First-principles data

compound, system, theory, remark, ¹⁷O quadrupolar coupling constant C_Q [MHz]
"a-InGaZnO4 (low density, 4.75 g/cc)", "O atom (bonded to 2 In and 1 Ga; 3.42 Å from the defect) at an O vacancy (charge 0; the missing O was bonded to 1 In, 2 Ga and 1 Zn; nearest metals Ga at 1.6 Å, In at 2.1 Å, Ga at 2.2 Å, Zn at 2.5 Å and Ga at 2.9 Å)", LAK on r2SCAN geometries, such values missed their lab check; a learned potential made the glass, 5.73